First-principles data

Sc(Me-amd)3 adsorbed on Al/Sc-terminated Al3Sc(111) precovered with 6.9 CH3 per nm², 2.03 nm² cell, Me-amd: N,N'-dimethylacetamidinate
functional: rev-vdW-DF2
remark: this method missed its lab check on clean surfaces; it binds differently on the clean surface
change in E_ads with respect to the pristine surface (positive = less strongly bound): 1.74 eV

amorphous In-Ga-Zn oxide (In:Ga:Zn = 2:1:3), nearest metal to an H on metal at an O vacancy holding one H (charge -1; with two electrons trapped on metals)
functional: LAK ΔSCF on r²SCAN geometries
remark: not checked against measurements; a learned potential made the glass; most sites may ionize in a larger cell; some sites aren't minima in HSE06; some sites include a lasting rearrangement of the glass; most sites are probably less stable than at charge +1
Ga 2p binding energy shift scatter (1σ, 4 sites where the selected atom is Ga): 0.20 eV
In 3d binding energy shift scatter (1σ, 8 sites where the selected atom is In): 0.40 eV
Zn 2p binding energy shift scatter (1σ, 11 sites where the selected atom is Zn): 0.27 eV

NiSi₂ (nickel disilicide) in Fm3̄m, No. 225, Nᵢ, most stable site, N next to 2 Si and 1 Ni, N taken from N2 gas
functional: DFT (r2SCAN)
remark: not checked against measurements
solution energy without ZPE correction: 1.54 eV
zero-point-corrected energy of solution ΔE_sol: 1.57 eV

the reaction AlH(CH3)2* → Al(CH3)2* + H* on Al/Rh-terminated RhAl(110) precovered with 15.8 Al per nm², 1.01 nm² cell
functional: r²SCAN+rVV10//rev-vdW-DF2
remark: the same calculation in rev-vdW-DF2 missed its lab check on clean surfaces' barriers; the surface itself rearranges; the clean surface was searched harder than the layer; the clean surface's value is doubtful
transition-state destabilization relative to the clean surface, both energies referenced to the gas (positive = less stable): 1.49 eV

ZrSiO₄ (zirconium silicate) in I4₁/amd, No. 141, V_Zr, charge -1, spin 1/2, about C1 symmetry, nucleus: Si with 4 O at 1.58 to 1.66 Å, 3.25 Å from the atom with the most spin
functional: PBEsol on HSE06 geometries
remark: this charge is never the stable one; the state is in doubt; the isotropic part lacks core polarization
²⁹Si Fermi contact term: 3.50 MHz
A_dip(²⁹Si) (A∥ = A_iso + 2A_dip): -0.24 MHz

monoclinic hafnia, V_O-Ca_Hf associate, on the O site with 3 Hf neighbours at a mean 2.08 Å, net spin 1 μB at charge -1 and 0 μB at charge -2, in a metastable form at charge -2
functional: DD-r²SCAN
remark: the host also self-traps holes; such values missed their lab check
Eem^vert (h⁺ capture, initial q = -2): 4.53 eV
vertical optical ionization energy, hole to the valence band, initial charge state -1: 6.39 eV

reaction Ni(EtCp)2* → Ni(EtCp)* + (EtCp)* on Ni(111)
functional: r²SCAN+rVV10//rev-vdW-DF2
remark: the same calculation in rev-vdW-DF2 missed its lab check; only an estimate, as no saddle converged
activation barrier relative to the adsorbed reactant: 0.47 eV
transition-state energy referenced to the vapor-phase reactant: -1.46 eV

a-Ga-Zn-O (cation ratio Ga:Zn = 1:2), O atom (bonded to 4 Zn; 2.69 Å from the defect) at interstitial H (charge -1; as a hydroxyl; nearest metals Zn at 2.4 Å, Zn at 2.5 Å, Zn at 2.6 Å, Zn at 2.6 Å and Ga at 3.2 Å)
functional: DFT (r2SCAN)
remark: not checked against measurements; a learned potential made the glass; metals trap two of the electrons, and in HSE06 such forms are almost never as stable as charge +1; includes a lasting rearrangement of the glass; without the cell's charged background, about 0.2 eV higher per unit of positive charge; with the core hole its sign may differ
O 1s XPS binding energy shift (initial-state approximation) referenced to the mean of all O sites in the defect-free film: 0.23 eV
initial-state O 1s core-level binding energy shift relative to the same atom in the defect-free structure: -0.21 eV

amorphous In-Ga-Zn-O (In:Ga:Zn = 10:1:1), In atom (bonded to 5 O; 3.62 Å from the defect) at an O vacancy with one H 2.7 Å away (charge -1; as H on metal; the missing O was bonded to 3 In; the metals nearest to the vacant site are Ga at 1.6 Å, In at 2.1 Å, In at 2.1 Å, In at 2.2 Å and In at 3.9 Å)
functional: DFT (r2SCAN)
remark: such values missed their lab check, which had only other elements; a learned potential made the glass; it may ionize in a larger cell; metals trap two of the electrons, and in HSE06 such forms are almost never as stable as charge +1
quadrupole coupling constant C_Q of ¹¹⁵In: 199 MHz
EFG tensor asymmetry: 0.51

reaction Hf(CpH)(NH2)CpCl* → Hf(CpH)(NH2)(Cp)* + Cl* on Hf/N-terminated HfN(100)
functional: optB88-vdW//rev-vdW-DF2
remark: the same calculation in rev-vdW-DF2 missed its lab check
activation barrier relative to the adsorbed reactant: 0.31 eV

the reaction IrCl(CO)3* → Ir(CO)3* + Cl* on Si-terminated IrSi(011) (axes b < a < c) precovered with 7.6 I per nm², 1.57 nm² cell
functional: harmonic transition-state theory on r²SCAN+rVV10//rev-vdW-DF2
remark: the same calculation in rev-vdW-DF2 missed its lab check on clean surfaces' barriers; the saddle has no imaginary mode on a rigid slab; the layer rearranges into a higher form than its reference, and a lower one may exist; may be too fast, as any rise to the separated fragments isn't counted
lg(k_fwd/s⁻¹) at 200 °C: -13.0
lg(k_fwd/s⁻¹) at 300 °C: -8.9
lg(k_fwd/s⁻¹) at 400 °C: -6.1
log10 of the reactive uptake coefficient at 300 °C, excluding site blocking by the layer: -20.4

aqueous Si(OH)₂F-OSiH₃ + F⁻ reaction (Si–O cleavage, SiO₂ cluster model), no further explicit waters, etchant at 1 mol/L, associative path
functional: ωB97M-V/C-PCM//B3LYP-D4
remark: this method missed its lab check; the change with temperature is unreliable; with so few waters the barrier may be far off
log10 of the reaction rate per bond in 1/s from the Eyring equation at 80 °C with 1 M etchant: 2.9

amorphous Ga-Zn oxide (Ga:Zn = 1:5), O atom (bonded to 1 Ga and 2 Zn; 2.91 Å from the defect) at an O vacancy (charge +2; the missing O was bonded to 1 Ga and 2 Zn; nearest metals Ga at 1.8 Å, Zn at 2.1 Å, Zn at 2.5 Å, Zn at 3.2 Å and Zn at 3.6 Å)
functional: HSE06 on r²SCAN geometries
remark: such values missed their lab check; a learned potential made the glass
¹⁷O C_Q: 4.65 MHz

the gas-phase dissociative electron attachment e⁻ + BMe2(SiMe3) → BMe(SiMe3)⁻ + CH3
functional: PBE0-D3(BJ)//ωB97X-D3(BJ)
remark: not checked against measurements
thermodynamic threshold energy at 0 K: 3.68 eV

ZnO (zinc oxide) in P6₃mc, No. 186, Na on Zn's site at the perfect basal screw dislocation, Burgers vector 1/3⟨11-20⟩, line along ⟨11-20⟩, core structure: shuffle set, in the middle of a six-membered ring, one defect per 12.9 Å of line
functional: DFT (r2SCAN)
nearest-neighbor distance of Na at the dislocation core, charge state -1: 2.23 Å
net atomic charge of Na at the dislocation core from Löwdin population analysis, charge state -1: 0.68 e
distance of the lowest-energy site from the dislocation core centre, charge state -1: 1.2 Å
excess Voronoi volume, in the undecorated dislocation core, of the lowest-energy site for defect charge -1: -0.4 %

reactant complex of the gas-phase protolysis ScCp2Cl + CH3CH2OH → Sc(CH3CH2O)Cp2 + HCl, singlet
functional: PBE0-D3(BJ)//ωB97X-D3(BJ)
remark: not checked against measurements
H − H(separated reactants) at 298 K: -78.1 kJ/mol

zinc-blende SiGe, Fᵢ-P_Ge associate, an ordered alloy, charge 0, C3v symmetry, local vibrational mode: the highest of 5, mainly a stretch of Si-F
functional: PBEsol at r²SCAN's lattice
harmonic wavenumber for a supercell of 64 lattice sites with single-k-point sampling: 438 cm-1

HfZrO₄ (HZO) in Pc, No. 7, Ga_Hf-F_O associate, polar orthorhombic phase, Hf and Zr in alternate (001) planes, charge -1, spin 1/2, on the O site with 2 Hf and 1 Zr at a mean 2.11 Å, about C1 symmetry, nucleus: O with 1 Ga at 2.00 Å and 2 Zr at 2.01 to 2.12 Å, 2.0 Å from the atom with the most spin
functional: r²SCAN on HSE06 geometries
remark: this charge is never the stable one
¹⁷O quadrupolar coupling constant CQ: -2.43 MHz
spin density integrated over the atom's Voronoi cell: 0.043 electrons

Ba-doped polar orthorhombic Hf₀.₅Zr₀.₅O₂ (Pca2₁) with Ba on 3.12% of cation sites and charge-compensating vacancies on 1.56% of O sites, (001) film at 0% biaxial strain, one quasi-random Zr16Hf15BaO63 cell, uniform polarization reversal with the polar and spacer layers swapping roles
functional: HSE06 on r²SCAN+rVV10 geometries
calculated E_gap (at the transition state): 5.41 eV

pristine β-Ga₂O₃(010), N atom (in C2H6N; bonded to 2 C, and to 2 Ga of the surface) of the adsorbed product of the step Hf(NMe2)4 → Hf(NMe2)3* + NMe2*, coverage 0.73 per nm²
functional: PBEsol ΔSCF on r²SCAN+rVV10 geometries
remark: its lab check passed, but had no case like this; the surface is metastable, as it has a lower form; the product may have lower forms
N 1s BE (vs. E_vac of the adsorbate-free surface, one-point calibration to experiment): 405.04 eV

wurtzite aluminum nitride, Ti_Al-Ge_Al associate, charge +1, spin 1/2, about Cs symmetry, nucleus: Al with 4 N at 1.87 to 1.90 Å, 3.16 Å from the atom with the most spin, mean of 2 alike
functional: DD-PBE0 on HSE06 geometries
quadrupole coupling constant CQ(²⁷Al): 2.15 MHz
spin density integrated over the atom's Voronoi cell: 0.003 electrons

amorphous In-Ga-Zn oxide (In:Ga:Zn = 1:3:2), O atom (bonded to 1 In, 1 Ga and 2 Zn; 2.93 Å from the defect) at an O vacancy with one H 2.1 Å away (charge -1; as H on metal; the missing O was bonded to 1 In, 1 Ga and 1 Zn; the metals nearest to the vacant site are Zn at 1.5 Å, Ga at 1.6 Å, In at 2.4 Å, Ga at 3.1 Å and Zn at 3.3 Å)
functional: DFT (r2SCAN)
remark: such values missed their lab check; a learned potential made the glass; the structure isn't a minimum in HSE06; metals trap two of the electrons, and in HSE06 such forms are almost never as stable as charge +1
¹⁷O C_Q: -2.27 MHz
EFG tensor asymmetry: 0.67

wet-etch step in which aqueous H₂F₃⁻ breaks the Si-O bond of the SiO₂ cluster model Si(OSiH₃)₂(OH)-OH, 3 further explicit waters, etchant at 1 mol/L, an alternative to the lowest path found, associative path
functional: r²SCAN-D4/SMD//B3LYP-D4
remark: this method missed its lab check
free energy of activation ΔG_act (25 °C, max. rise from reactants or any prior minimum): 43.0 kJ/mol

rutile GeO2 in P42/mnm, Ru on Ge's site, charge 0, spin 1, about D2h symmetry, nucleus: Ru with 6 O at 1.95 Å, part of the defect and with the most spin
functional: DD-PBE0 on HSE06 geometries
remark: not checked against measurements
¹⁰¹Ru quadrupole coupling constant CQ: 223 MHz

non-crystalline InGaZnO₄ formed by cooling at 3 kelvin per picosecond, Zn atom (bonded to 5 O; 3.76 Å from the defect) at an O vacancy with one H 3.4 Å away (charge -1; as H on metal; the missing O was bonded to 2 Ga and 2 Zn; the metals nearest to the vacant site are Zn at 1.3 Å, Zn at 1.6 Å, Ga at 2.3 Å, In at 2.8 Å and Ga at 3.2 Å)
functional: HSE06 on r²SCAN geometries
remark: such values missed their lab check; a learned potential made the glass; it may ionize in a larger cell; metals trap two of the electrons, and in HSE06 such forms are almost never as stable as charge +1
nuclear quadrupole coupling constant C_Q of ⁶⁷Zn: 13.1 MHz

the reaction N(CH3)2* → CH3NCH2* + H* on Si-terminated NbSi2(10-12) precovered with 13.7 Si per nm², 1.53 nm² cell
functional: harmonic transition-state theory on optB88-vdW//rev-vdW-DF2
remark: the same calculation in rev-vdW-DF2 missed its lab check on clean surfaces' barriers; the surface itself rearranges; the layer rearranges into a higher form than its reference, and a lower one may exist; the layer has a lower arrangement that the search missed
lg(k_fwd/s⁻¹) at 200 °C: 1.6
lg(k_fwd/s⁻¹) at 300 °C: 3.5
lg(k_fwd/s⁻¹) at 400 °C: 4.9

amorphous In-Ga-Zn-O (In:Ga:Zn = 2:3:1), O vacancy with one H 3.0 Å away (charge 0; as H on metal; the missing O was bonded to 2 In, 1 Ga and 1 Zn; the metals nearest to the vacant site are In at 1.9 Å, In at 2.0 Å, In at 2.6 Å, In at 2.9 Å and In at 3.4 Å)
functional: hybrid DFT (HSE06)
remark: not checked against measurements; a learned potential made the glass; the structure isn't a minimum in HSE06
relative energy E_rel (zero at the mean of the two neighboring charge states, positive for a never-stable form): 1.44 eV

WCl₅I + HI → WCl₄I₂ + HCl (gas-phase protonolysis)
functional: transition-state theory with Eckart tunneling on PW6B95-D3(BJ)//ωB97X-D3(BJ)
remark: the same calculation in ωB97M-V missed its lab check on rates
log₁₀ of the rate coefficient in cm³ molecule⁻¹ s⁻¹ at 100 °C in the high-pressure limit: -29.1
log₁₀ of the rate coefficient in cm³ molecule⁻¹ s⁻¹ at 200 °C in the high-pressure limit: -25.7
log₁₀ of the rate coefficient in cm³ molecule⁻¹ s⁻¹ at 300 °C in the high-pressure limit: -23.5
log₁₀ of the rate coefficient in cm³ molecule⁻¹ s⁻¹ at 400 °C in the high-pressure limit: -21.9

amorphous In-Ga-Zn-O (In:Ga:Zn = 5:1:3), O atom (bonded to 1 In, 1 Ga and 2 Zn; 3.41 Å from the defect) at an O vacancy (charge +2; the missing O was bonded to 2 In and 2 Zn; nearest metals Zn at 1.8 Å, Zn at 2.0 Å, In at 2.4 Å, In at 2.4 Å and Ga at 3.1 Å)
functional: DFT (r2SCAN)
remark: not checked against measurements; a learned potential made the glass; includes a lasting rearrangement of the glass; without the cell's charged background, about 0.2 eV higher per unit of positive charge; with the core hole its sign may differ
O 1s XPS binding energy shift (initial-state approximation) referenced to the mean of all O sites in the defect-free film: 0.51 eV
initial-state O 1s core-level binding energy shift relative to the same atom in the defect-free structure: -0.32 eV

V_O + N near the interface of a-HfO₂ on a-Al₂O₃, 0.1 Å into the amorphous Al2O3 from interface 1
functional: HISS
remark: one site in one model; includes a wider rearrangement of the stack; not checked against measurements
binding energy of N relative to a free N atom (positive if bound), charge state -1 before and after binding: 9.22 eV
energy released on binding a free N atom, with the Fermi level at the conduction-band minimum of amorphous HfO₂: 9.14 eV

gaseous Sc(NHMe)3⁻, doublet, anion of: tris(methylamido)scandium
functional: ωB97X-D3(BJ)
remark: the ion is at best metastable
Hirshfeld charge on Sc: 0.10 e
Hirshfeld charge on each methylamido ligand: -0.36 e
Hirshfeld spin population on the Sc atom: 0.89
Hirshfeld spin population on each methylamido ligand: 0.04

4H-silicon carbide in P6₃mc, No. 186, Li_C, 4H polytype, quasi-cubic (k) C site, charge +1, Li relaxed off the site, like an interstitial beside a vacancy, no free-carrier scattering, 1e20 defects/cm³, averaged over directions
functional: PBEsol (partly with r²SCAN force constants) + T-matrix and Boltzmann transport
remark: the same calculation in r2SCAN missed its lab check on dopants that give free carriers; the defect's scattering is probably a little low; from a small supercell, whose images affect the defect strongly; sensitive to a small gap between the defect's levels
κL (300 K, defect IFC perturbation only): 125 W/(m·K)